Calculated properties

Heusler Cu2InLu (Fm-3m) was studied in RPBE + Boltzmann transport (remark: the same calculation in r2SCAN missed its lab check), where its carrier mean free path of the electrons at 295 K, as the ρλ product over the electron-phonon resistivity equals 9.16 nm and its current-weighted average mean free path of electrons at 295 K equals 9.85 nm.
Within PBEsol + Boltzmann transport, Pd2Ta (Immm) (remark: the same calculation in r2SCAN missed its lab check) is found to have an electron mean free path in the a direction at 295 K, as the ρλ product over the electron-phonon resistivity of 6.05 nm, an electron mean free path λ along b at 295 K, from the ρλ product and the phonon-limited resistivity of 7.53 nm, an electron mean free path in the c direction at 295 K, as the ρλ product over the electron-phonon resistivity of 7.14 nm, an electron mean free path along [100], weighted by contribution to the current, at 295 K of 8.39 nm, a b-axis electron mean free path at 295 K (current-weighted average) of 8.36 nm and a current-weighted electron mean free path along the c axis at 295 K of 8.86 nm.
Within RPBE + Boltzmann transport, CrB-type ScSi (Cmcm) (remark: the same calculation in r2SCAN missed its lab check) is found to have an electron mean free path in the a direction at 295 K, as the ρλ product over the electron-phonon resistivity of 8.24 nm, an electron mean free path λ along b at 295 K, from the ρλ product and the phonon-limited resistivity of 9.47 nm, an electron mean free path in the c direction at 295 K, as the ρλ product over the electron-phonon resistivity of 7.62 nm, an electron mean free path along [100], weighted by contribution to the current, at 295 K of 8.53 nm, a b-axis electron mean free path at 295 K (current-weighted average) of 9.76 nm and a current-weighted electron mean free path along the c axis at 295 K of 8.14 nm.